Crystal  Symmetry  Case  Functional  Result
β-quartz silica  -  biaxially strained by +2.4% in the (0001) plane  DFT (PBE)  energy relative to the unstrained cell 7.054 meV/atom; mean in-plane stress, positive in tension 3.477 GPa
Ba₂PbSn₃O₉  P4/mmm, no. 123  +3.6% [100]/[001] shear strain  DFT (PBE)  energy relative to the unstrained cell 4.858 meV/atom; shear stress 3.001 GPa
MnZrO₃  R3c, no. 161  biaxially strained by -3% in the (0001) plane  MACE-MPA-0 (machine-learned potential)  energy relative to the unstrained cell 20.60 meV/atom; mean in-plane stress, positive in tension -8.361 GPa
ZrTi3N4  Cmmm  +1.6% biaxial strain in the (001) plane  PET-MAD-S 1.6 (machine-learned potential)  energy relative to the unstrained cell 7.428 meV/atom; mean in-plane stress, positive in tension 7.229 GPa